Calculations on a Ga atom (bonded to 4 O; 2.68 Å from the defect) at interstitial H (charge +1; as a hydroxyl; nearest metals Ga at 2.5 Å, Ga at 2.7 Å, In at 2.8 Å, Ga at 3.3 Å and Ga at 3.9 Å) in underdense amorphous InGaZnO4 of density 4.75 g/cm³ with LAK on r2SCAN geometries (remark: such values missed their lab check; a learned potential made the glass; includes a lasting rearrangement of the glass) yield a C_Q(⁷¹Ga) of -26.6 MHz.
With r2SCAN+rVV10, we obtain for a Si atom (in Cl4H2NSi2; bonded to 3 Cl and Si) of the adsorbed product of the step O-Si(SiCl3)Cl2* + NH3 → O-Si(SiCl3)Cl(NH2)* + HCl (earlier: Si2Cl6 binds at O-H and loses Cl as HCl; SiCl3 = trichlorosilyl) on α-cristobalite SiO2(101) surface with 4.9 single silanol groups per nm² (coverage 0.61 per nm²) (remark: the product may have lower forms) a shortest Si–Cl bond length of 2.03 Å, a longest Si–Cl bond length of 2.05 Å, a r(Si-Si) of 2.35 Å and a z − z(top heavy atom of the adsorbate-free surface) of 2.6 Å.
Calculations on a Ge atom (in GeH3; bonded to 3 H, and to 3 Mo of the surface) of reacted GeH4 (split into GeH3 (on Mo) and H (on Mo)) on 0.5 ML O(3-fold hollow)/Mo(110)-(2×1) (coverage 0.89 per nm²) with RPBE ΔSCF on r2SCAN+rVV10 geometries (remark: not checked against measurements; a 3p hole stands in for the 3d one; other products may be lower) yield a work-function-corrected Ge 3d5/2 binding energy shift vs. Ge with 4 bonded H neighbours in GeH4 vapour (Φ of the adsorbate-free surface added) of -2.66 eV.
Calculations on gaseous Mo(NtBu)Br2⁻ (quartet, anion of: dibromo(tert-butylimido)molybdenum) with ωB97X-D3(BJ) (remark: a ground state's spin is unsure) yield a Hirshfeld charge q(Mo) of 0.32 e, a total Hirshfeld charge of the NC(CH₃)₃ imido fragment of -0.45 e, a net charge on each Br atom from Hirshfeld population analysis of -0.44 e, a Mo Hirshfeld spin population of 2.71, a Hirshfeld spin population (N_α − N_β) of the tBuN moiety of 0.05 and an integrated spin density on each Br atom (Hirshfeld partitioning) of 0.12.
Calculations on a substitutional F impurity at the O site paired with a substitutional F impurity at the O site (F(O)–F(O)) in monoclinic hafnium oxide (charge -1, spin 1/2, on the O site with 3 Hf at a mean 2.08 Å and the O site with 3 Hf at a mean 2.08 Å, about C1 symmetry, nucleus: F with 2 Hf at 2.16 to 2.17 Å, 1 F at 2.28 Å and 2 O at 2.44 to 2.47 Å, part of the defect, 2.96 Å from the atom with the most spin) with HSE06 (remark: in a test radical the isotropic part was over 25% off the all-electron value) yield an isotropic part of the fluorine-19 hyperfine coupling of 24.3 MHz and a ¹⁹F dipolar hyperfine coupling T (A∥ = A_iso + 2T) of 5.78 MHz.
Calculations on the reaction SiH3(NiPr2) → SiH3* + NiPr2* (dissociative adsorption) on Ru(0001), with a quarter layer of O in hcp hollows (2×2) (1.01 nm² cell) with r2SCAN+rVV10 (remark: other bonds change too) yield a difference in zero-point energy between the product and the separated reactants (product minus reactants) of -0.12 eV.